Na3LuF6 (R3); DFT (r2SCAN); V/N 14.1 Å^3/atom
ordered ZnTe₀.₁₂₅Se₀.₂₅S₀.₆₂₅ (No. 5); DFT (r2SCAN); ion-clamped dielectric constant (r²SCAN) 6.02
In0.9375Ga0.0625As/In0.625Al0.375P on In0.625Al0.375As(001); HSE06 + SOC; barrier height for electrons going from In₀.₉₃₇₅Ga₀.₀₆₂₅As to In₀.₆₂₅Al₀.₃₇₅P 0.960 eV; barrier height for holes going from In₀.₉₃₇₅Ga₀.₀₆₂₅As to In₀.₆₂₅Al₀.₃₇₅P 0.540 eV; calculated energy gap of In₀.₉₃₇₅Ga₀.₀₆₂₅As 0.341 eV; calculated energy gap of In₀.₆₂₅Al₀.₃₇₅P 1.84 eV
Fm-3m Au(100) on I4/mmm Ba2SnO4(001); r2SCAN+rVV10; shortest interatomic distance across the interface 2.65 Å; interfacial dipole 2.35 eV